{"formula": "VFeSb2", "sg": "P-3m1", "xc": "r²SCAN", "formation enthalpy [eV/atom]": -0.04}
{"formula": "CaZn₂P₂", "sg": "#164", "xc": "r²SCAN+rVV10", "formation enthalpy [eV/atom]": -0.84}
{"formula": "Li3(SO4)Br", "sg": "R3m", "xc": "GGA-PBE", "formation enthalpy [eV/atom]": -1.78}
{"formula": "CaCuP", "sg": "#194", "xc": "HSE", "formation enthalpy [eV/atom]": -0.96}
{"formula": "CsBaBiO₄", "sg": "#107", "xc": "r²SCAN", "formation enthalpy [eV/atom]": -1.78}
{"formula": "Os₇ZnB₂", "sg": "#164", "xc": "GGA-PBE", "formation enthalpy [eV/atom]": -0.06}
{"formula": "La₂ScAlO₆", "sg": "#12", "xc": "HSE", "formation enthalpy [eV/atom]": -3.54}
{"formula": "magnesium hexafluorosilicate", "sg": "#149", "xc": "HSE", "formation enthalpy [eV/atom]": -3.45}